r2SCAN+U run on Gd2CuO4 in I4/mmm finished: maximum magnetic moment on an individual atom = 6.85 μ_B, net magnetization = 0.00 T, energetic preference for ferromagnetism over the lowest-lying alternative ordering = -59 meV per magnetic atom
r2SCAN run on Ni3MnGe2 in P21/m finished: maximum magnetic moment on an individual atom = 3.62 μ_B, net magnetization = 0.00 T, Fermi-level spin polarization magnitude = 0.00 %, energetic preference for ferromagnetism over the lowest-lying alternative ordering = -9 meV per magnetic atom
r2SCAN+U run on V3Pb2O9 in Cc finished: maximum magnetic moment on an individual atom = 0.71 μ_B, net magnetization = 0.00 T, energetic preference for ferromagnetism over the lowest-lying alternative ordering = -1 meV per magnetic atom
r2SCAN run on Al2Fe6B in Fm-3m finished: maximum magnetic moment on an individual atom = 2.43 μ_B, net magnetization = 1.59 T, Fermi-level spin polarization magnitude = 62 %, energetic preference for ferromagnetism over the lowest-lying alternative ordering = 103 meV per magnetic atom